TaTiRu3Co3 (P-4m2) / SevenNet-0 (machine-learned potential) / formation energy -0.22 eV per atom